formula  space group  case  observed  theory  remark  result
anatase TiO2  I41/amd  +1.5% biaxial strain in the (001) plane, other dimensions held  -  DFT-PBEsol  -  average in-plane normal stress (+ tensile, − compressive) 7.006 GPa
Sb2SeTe2  -  sheet, +1.5% uniaxial strain along a shortest lattice vector, other dimensions held  -  r2SCAN+D3(BJ)  doubtful  ionization potential 5.15 eV
LiAgF2  Pmn21  -  -  DFT-r2SCAN  -  enthalpy of formation -2.11 eV per atom
cubic BaTiO3  -  +1% uniaxial strain along [110]  unstrained BaTiO3 (Pm-3m): band gap 3.41 eV (thermal gap from high-temperature equilibrium conductivity (above 600 C), conductivity minimum vs PO2)  DFT-PBEsol  -  theoretical bandgap 1.74 eV
monoclinic ZrO2  -  -  -  DFT-PBEsol  -  effective mass of electrons 1.40 m_e
ZrMo2O8  -  sheet, +0.5% biaxial strain in its plane  -  DFT (LDA)  -  effective mass of electrons 0.61 m_e
WMoSe2Te2  P3m1  -  -  DFT (LDA)  -  theoretical direct gap E_g,dir 1.220 eV
CuAu-ordered Ga2PAs  -  -  GaP0.5As0.5 (alloy, F-43m): band gap 2.05 eV  DFT-HSE06  -  theoretical bandgap 1.90 eV
ZnMn5Ir2  Amm2  -  -  DFT-PBE  doubtful  enthalpy of formation -0.09 eV per atom
TiMoCN  P3m1  -0.5% uniaxial strain along [1-100]  -  CHGNet 0.3.0 (machine-learned potential)  -  strain-induced change in total energy 0.158 meV per atom; uniaxial stress (tension positive) -0.974 GPa
HfPtS2Se2  P2/m  -  -  MACE-MPA-0+D3(BJ) (machine-learned potential)  -  V/N 21.5 Å^3/atom
Cs2TeCl3Br3  R3m  -  -  DFT-PBEsol  -  compression modulus 11 GPa